vdW-DF-C09 gives Al4InP4Sb in R3m (on the lattice of InAl4P4As) (remark: doubtful: the gap is so narrow that the bands may be crossed or inverted) a calculated minimum vertical band gap of 0.914 eV.
PBEsol+D3 predicts that LaFClI in R3m (-0.75% biaxial strain in the (0001) plane) has a calculated minimum vertical band gap of 2.910 eV.
HSE06 hybrid DFT predicts that CsRbCd2P2 in P-3m1 has a calculated minimum vertical band gap of 0.871 eV.
HSE06 hybrid DFT predicts that elpasolite ScAgCs2Br6 has a calculated minimum vertical band gap of 4.339 eV.